First-principles data

oxygen vacancy near the a-Al2O3/β-Ga2O3(-201) interface, 3.3 Å into the β-Ga2O3 from interface 1, total charge +1, reaction: H in the O vacancy → the vacancy + H on a nearby anion; r2SCAN + harmonic transition-state theory (remark: one path at one site in one model; the products have a lower arrangement; only H's modes are counted; no tunnelling; not checked against measurements); factor by which the reverse reaction is faster with hydrogen than with deuterium at 125 °C 4.8; factor by which the reverse reaction is faster with hydrogen than with deuterium at 400 °C 2.6
oxygen vacancy near the a-Al2O3/a-In3GaZn2O8 interface, 1.3 Å into the amorphous Al2O3 from interface 1, total charge +1, reaction: H in the O vacancy → the vacancy + H on a nearby anion; r2SCAN + harmonic transition-state theory (remark: one path at one site in one model; an end point may not be fully relaxed; only H's modes are counted; no tunnelling; not checked against measurements); factor by which the reverse reaction is faster with hydrogen than with deuterium at 125 °C 4.6; factor by which the reverse reaction is faster with hydrogen than with deuterium at 400 °C 2.6
oxygen vacancy near the a-Al2O3/a-SiO2 interface, 2.6 Å into the amorphous Al2O3 from interface 1, total charge +1, reaction: H in the O vacancy → the vacancy + H on a nearby anion; r2SCAN + harmonic transition-state theory (remark: one path at one site in one model; the products have a lower arrangement; only H's modes are counted; no tunnelling; not checked against measurements); factor by which the reverse reaction is faster with hydrogen than with deuterium at 125 °C 3.7; factor by which the reverse reaction is faster with hydrogen than with deuterium at 400 °C 2.3
Si dangling bond with one Ge, one O and one Si neighbour near the interface of HfO2/SiO2 on (001)-oriented Si0.5Ge0.5 strained to Si, 0.4 Å into the Si0.5Ge0.5 from interface 4, the lower (001) face of Si0.5Ge0.5 against SiO2, total charge +1, reaction: Si-H + H on an anion → bare Si + H2; r2SCAN + harmonic transition-state theory (remark: one path at one site in one model; only H's modes are counted; no tunnelling; the same calculation in HSE06 missed its lab check); factor by which the reverse reaction is faster with hydrogen than with deuterium at 125 °C 3.0; factor by which the reverse reaction is faster with hydrogen than with deuterium at 400 °C 2.4
regular In-O bond near the interface of amorphous Al2O3 on bixbyite In2O3(001), 0.3 Å into the amorphous Al2O3 from interface 1, total charge 0, reaction: In-O + H2 → In-H + H-O; r2SCAN + harmonic transition-state theory (remark: one path at one site in one model; the bonds that change differ from those named; the products have a lower arrangement; only H's modes are counted; no tunnelling; not checked against measurements); factor by which the reverse reaction is faster with hydrogen than with deuterium at 125 °C 2.7; factor by which the reverse reaction is faster with hydrogen than with deuterium at 400 °C 2.1
silicon dangling bond back-bonded to one oxygen and two germanium atoms near the interface of HfO2/SiO2 on Si0.75Ge0.25(001) biaxially strained to match silicon, 0.4 Å into the Si0.75Ge0.25 from interface 4, the lower (001) face of Si0.75Ge0.25 against SiO2, total charge 0, reaction: among the atoms of Si-Cl + H2O, a step that breaks Si-Cl and forms Si-O, Hf-Cl and Cl-H; r2SCAN + harmonic transition-state theory (remark: one path at one site in one model; a more direct path may be much lower; only H's modes are counted, with one too many at the saddle; no tunnelling; not checked against measurements); factor by which the reverse reaction is faster with hydrogen than with deuterium at 125 °C 0.6; factor by which the reverse reaction is faster with hydrogen than with deuterium at 400 °C 0.7
oxygen vacancy near the a-HfO2/a-In3GaZn2O8 interface, 1.2 Å into the amorphous In3GaZn2O8 from interface 1, total charge +1, reaction: H in the O vacancy → the vacancy + H on a nearby anion; r2SCAN + harmonic transition-state theory (remark: one path at one site in one model; the products have a lower arrangement; only H's modes are counted; no tunnelling; not checked against measurements); factor by which the reverse reaction is faster with hydrogen than with deuterium at 125 °C 4.5; factor by which the reverse reaction is faster with hydrogen than with deuterium at 400 °C 2.5
a Ga dangling bond (backed by three N) near the interface of Al2O3 on Al0.25Ga0.75N(0001), 0.9 Å into the Al0.25Ga0.75N from interface 1, the Ga face, (0001), of Al0.25Ga0.75N against Al2O3, total charge 0, reaction: Ga• + NH3 → Ga-NH2 + H; r2SCAN + harmonic transition-state theory (remark: one path at one site in one model; the released atom ends up bonded, not free; only H's modes are counted, with one too many at the saddle; no tunnelling; not checked against measurements); factor by which the reverse reaction is faster with hydrogen than with deuterium at 125 °C 1.0; factor by which the reverse reaction is faster with hydrogen than with deuterium at 400 °C 1.0
an O vacancy near the interface of amorphous HfO2 on amorphous InGa3Zn2O8, 0.2 Å into the amorphous HfO2 from interface 1, total charge +2, reaction: H in the O vacancy + H on a nearby anion → the vacancy + H2; r2SCAN + harmonic transition-state theory (remark: one path at one site in one model; the products have a lower arrangement; only H's modes are counted; no tunnelling; not checked against measurements); factor by which the reverse reaction is faster with hydrogen than with deuterium at 125 °C 2.3; factor by which the reverse reaction is faster with hydrogen than with deuterium at 400 °C 2.0
threefold-coordinated Si atom with one dangling bond and three Si neighbours, near the interface between Al2O3 and Si(001), 0.9 Å into the Si from interface 1, the upper (001) face of Si against Al2O3, total charge 0, reaction: Si-H → bare Si + H in a nearby bond; r2SCAN + harmonic transition-state theory (remark: one path at one site in one model; the products have a lower arrangement; only H's modes are counted; no tunnelling; the same calculation in HSE06 missed its lab check); factor by which the reverse reaction is faster with hydrogen than with deuterium at 125 °C 2.1; factor by which the reverse reaction is faster with hydrogen than with deuterium at 400 °C 1.7
carbon dangling bond with three silicon back bonds near the interface between SiO2 and the polar surfaces of 4H-SiC, 0.8 Å into the 4H-SiC from interface 2, the C face, (000-1), of 4H-SiC against SiO2, total charge +1, reaction: C-H → bare C + H in a nearby bond; r2SCAN + harmonic transition-state theory (remark: one path at one site in one model; only H's modes are counted; no tunnelling; the same calculation in HSE06 missed its lab check); factor by which the reverse reaction is faster with hydrogen than with deuterium at 125 °C 3.0; factor by which the reverse reaction is faster with hydrogen than with deuterium at 400 °C 2.0